Calculated properties

bixbyite In2O3 (space group Ia-3, No. 206), substitutional Li on the In site, charge -1, spin 1/2, on the In site with 6 O at a mean 2.19 Å, about C1 symmetry, nucleus: In with 6 O at 2.11 to 2.20 Å, 2.17 Å from the atom with the most spin
functional: HSE06
remark: this charge is never the stable one
¹¹⁵In nuclear quadrupole coupling constant: -158 MHz
quadrupolar asymmetry parameter η_Q: 0.23
spin-up minus spin-down electron count in the atom's Voronoi cell: -0.009 electrons
integrated s spin density inside the atomic PAW sphere: -0.005 electrons
integrated p spin density inside the atomic PAW sphere: -0.007 electrons
d-projected spin magnetization within the atom's PAW sphere: -0.001 electrons